Simulation summary

Compound	Case	Theory	Remark	Result
gaseous ReMe4	name: tetramethylrhenium	ωB97M-V//ωB97X-D3(BJ)	-	energy of the optimised cation relative to the vertically ionised molecule -0.12 eV; change in anion energy upon geometry optimization from the neutral structure -0.20 eV
gaseous CH2Br	name: bromomethyl radical	ωB97M-V//ωB97X-D3(BJ)	-	energy of the optimised cation relative to the vertically ionised molecule -0.17 eV; change in anion energy upon geometry optimization from the neutral structure -0.68 eV
gaseous Ni(O)H	name: hydridooxonickel	ωB97M-V//ωB97X-D3(BJ)	a ground state's spin is unsure	ΔE for cation relaxation from the neutral equilibrium structure to a rearranged structure -4.66 eV; change in anion energy upon geometry optimization from the neutral structure -0.13 eV
gaseous IrCp(CO)(SMe2)	name: carbonyl(cyclopentadienyl)(dimethyl sulfide)iridium	ωB97M-V//ωB97X-D3(BJ)	-	energy of the optimised cation relative to the vertically ionised molecule -0.32 eV